Calculated properties

| Compound | Symmetry | Theory | Onset of direct absorption at 1 per μm [eV] | Computed onset above band gap [eV] | Onset of direct absorption at 10 per μm [eV] | Direct absorption at 589 nm [per μm] | Efficiency of an ideal solar cell 0.5 μm thick by direct absorption [%] |
|---|---|---|---|---|---|---|---|
| C4H5BK2O7 | #19 | r2SCAN+rVV10 shifted to the HSE06 gap | 5.34 | 0.01 | 5.34 | 0.00 | 0.0 |
| gallium tantalate (GaTaO4) | #109 | r2SCAN shifted to the HSE06 gap | 4.92 | 0.88 | 5.70 | 0.00 | 0.0 |
| Tl2CuPdF6 (thallium copper palladium fluoride) | #139 | r2SCAN shifted to the HSE06 gap | 3.19 | 0.01 | 3.31 | 0.00 | 2.8 |
| Na3CrCl6 (sodium chromium chloride) | #163 | r2SCAN+U shifted to the HSE06 gap | 4.41 | 0.05 | 4.68 | 0.00 | 0.0 |
| SrCdGa4O8 (strontium cadmium gallium oxide) | #44 | r2SCAN shifted to the HSE06 gap | 4.09 | 0.14 | 4.71 | 0.00 | 0.0 |
| Na2Al2Si3O10·3H2O | Cc | r2SCAN shifted to the HSE06 gap | 7.30 | 0.87 | 8.19 | 0.00 | 0.0 |
| LiBaBiCl6 (lithium barium bismuth chloride) | #149 | r2SCAN+rVV10 shifted to the HSE06 gap | 4.93 | 0.02 | 5.07 | 0.00 | 0.0 |
| LiAc3Mn2O9 (lithium actinium manganese oxide) | #164 | r2SCAN+U shifted to the HSE06 gap | 4.18 | 0.44 | 4.26 | 0.00 | 0.0 |